LAK ΔSCF on r2SCAN geometries run on amorphous In-Ga-Zn oxide (In:Ga:Zn = 5:1:3), In atom (neighbours O at 2.15, 2.15, 2.17, 2.21, 2.22 and 2.44 Å; nearest metal In at 3.24 Å; 2.68 Å from the defect) at interstitial H (charge +1; as a hydroxyl; nearest metals Zn at 2.3 Å, In at 2.6 Å, In at 2.7 Å, In at 2.7 Å and Zn at 3.0 Å) (remark: not checked against measurements; a learned potential made the glass; without the cell's charged background, about 0.2 eV higher per unit of positive charge) finished: In 3d chemical shift in binding energy, referenced to the average of all In sites in the defect-free film = 0.30 eV
scalar-relativistic CCSD(T) run on two-atom system of uncharged S and Sb in free space, lowest state identified, atoms colliding head-on, vs. initial relative kinetic energy (remark: not checked against measurements) finished: distance of closest approach r_0 at E = 1 eV = 1.780 angstrom, distance of closest approach r_0 at E = 3 eV = 1.714 angstrom, distance of closest approach r_0 at E = 10 eV = 1.573 angstrom, distance of closest approach r_0 at E = 30 eV = 1.367 angstrom, distance of closest approach r_0 at E = 100 eV = 1.076 angstrom, distance of closest approach r_0 at E = 300 eV = 0.817 angstrom